AuLi₇N₂ (space group Cmmm) by r2SCAN+rVV10 → E$_{form}$ -0.4 eV atom⁻¹
LiZrRhPt (space group F-43m) by r2SCAN → E$_{form}$ -0.8 eV atom⁻¹
CsCuZrTe3 (space group Cmcm) by r2SCAN+rVV10 → E$_{form}$ -1.0 eV atom⁻¹
LiPSe$_2$ (space group Pm, No. 6) by r2SCAN → E$_{form}$ -0.6 eV atom⁻¹
germanium(II) sulfide (GeS) (space group Cmcm, No. 63) by r2SCAN+D4 → E$_{form}$ -0.3 eV atom⁻¹ [measured: GeS (orthorhombic, Pnma): formation enthalpy = -69 kJ/mol]
PmTaO$_4$ (space group P2/c, No. 13) by r2SCAN → E$_{form}$ -3.5 eV atom⁻¹
Li$_2$AgP (space group F$\bar{4}$3m, No. 216) by HSE06 → E$_{form}$ -0.5 eV atom⁻¹
YScAu$_2$Ge$_2$ (space group P3m1, No. 156) by r2SCAN → E$_{form}$ -0.8 eV atom⁻¹
PdPtS2 (space group Pmmm) by r2SCAN → E$_{form}$ -0.5 eV atom⁻¹
La4AlCl3 (space group Pm-3m) by r2SCAN+rVV10 → E$_{form}$ -1.6 eV atom⁻¹
CaRhIn$_4$ (space group Pmma, No. 51) by r2SCAN → E$_{form}$ -0.5 eV atom⁻¹
NaBaP (space group P-62m) by HSE06 → E$_{form}$ -0.9 eV atom⁻¹